DFT results

W₂VGe₃Si₃ in I4mm, (110) slab, 6.8 Å film by HSE06 => work function 4.27 eV
Pd₂RuHf₃, (110) surface slab, about 9 Å thick, with Rh for the outermost Pd by r²SCAN => work function 4.11 eV
NiRhLaSi₂ in P4/nmm, (100) slab, 8.2 Å film by vdW-DF-cx => work function 4.07 eV
Au6CuIn2 in P42/mnm, (001) surface, 8.0 Å film by PBEsol => work function 4.67 eV
CrAg₂O₂, (10-10) surface slab, about 10 Å thick, with Cu for the outermost Ag by HSE06 => work function 4.92 eV
Hf2Ti2N3 in C2/m, (001) surface, 10.1 Å film by r2SCAN+rVV10+SOC => work function 3.59 eV
Zn₃Sr in Pmmn, (100) slab, 4.3 Å film by HISS => work function 3.17 eV
PdPt₄Ti₅ in P4/mmm, (110) slab, 3.9 Å film by r²SCAN => work function 4.14 eV
Fe₂YGe₂ in I4/mmm, (100) slab, 7.9 Å film by HISS (remark: doubtful) => work function 4.29 eV
Mo₅Ta₄ in I4/mmm, (110) slab, 13.6 Å film by HSE06 => work function 4.74 eV
Sr2Cu in Pnma, (010) surface, 8.6 Å film by PBEsol => work function 2.75 eV
Cu₂LaMg, (10-10) surface slab, about 8 Å thick, with Au for the outermost Cu by PBEsol => work function 3.44 eV